First-principles data

[DFT (r2SCAN)] LiBiF₆ [R3̄, No. 148]: heat of formation = -2.36 eV per atom